DFT results

Crystal & Space group & Method & Bandgap (r2SCAN, SOC included) [eV] \\
\hline
Na$_2$ZrTeS$_2$ & C2/m, monoclinic & r2SCAN + spin-orbit coupling & 1.15 \\
sodium zinc platinum oxide (Na$_2$ZnPt$_2$O$_6$) & C2/m, monoclinic & r2SCAN + spin-orbit coupling & 2.29 \\